Computed values

formula, space group, case, functional, remark, result
Li₂MgTiO₄(100) surface, "I4̄m2, tetragonal", 6.0 Å thin film, HSEsol, -, calculated E_gap 3.55 eV
ordered In₀.₂Ga₀.₈As₀.₂Sb₀.₈(100) surface, "Imm2, orthorhombic", 8.7 Å thin film, HISS+SOC, -, electron affinity χ 3.80 eV
Mg₈Ag₂In(010) surface, "Imm2, orthorhombic", 14.2 Å thin film, r²SCAN+D3(BJ), -, surface energy γ 1.00 J/m²
ordered Sc₃Hf₀.₅Ti₁.₅N₄, "Cm, monoclinic", -, MACE-MPA-0 (machine-learned potential), -, bulk modulus 162 GPa
CdSnZn₂Te₄(100) surface, "I4̄, tetragonal", 9.8 Å thin film, hybrid DFT (HSE06), -, calculated minimum direct band gap 1.387 eV
W₂TiMoTe₈, "P3m1, trigonal", "neutral Te vacancy (site 2 of 8), 36-atom supercell, referenced to the pure elements", rVV10, -, E_f 2.12 eV
Li2InAlSe4, I-42m, "Ge substituting for In, 1 in 4", DFT (r2SCAN), doubtful, net spin magnetization integrated over the cell 0.111 μ_B; maximum local spin moment 0.021 μ_B
Nb₄SnC₂P, "P6̄m2, hexagonal", "In dopant on a Sn site, 1/4 substitution", DFT (r2SCAN), -, energy of substitution -0.16 eV
Fe₂CoGe, "F4̄3m, cubic", "Ru dopant on a Ge site, 1/8 substitution", DFT-PBEsol, -, density of states within about 0.4 eV of the Fermi energy 0.707 states/eV per atom; spin polarization near E_F -5.34 %; maximum local spin moment 2.637 μ_B
SrIn₂Bi(100) surface, "Pmmn, orthorhombic", 4.9 Å thin film, hybrid DFT (HSE06), -, density of states within about 0.2 eV of the Fermi energy 0.317 states/eV per atom
LaMn₂GeSi(100) surface, "I4mm, tetragonal", 8.0 Å thin film, DFT-PBEsol, -, surface energy γ 1.81 J/m²
AuInTe₂(001) surface, "I4̄2m, tetragonal", 20.7 Å thin film, optPBE-vdW, doubtful: the cell may not be fully relaxed, electron affinity χ 4.52 eV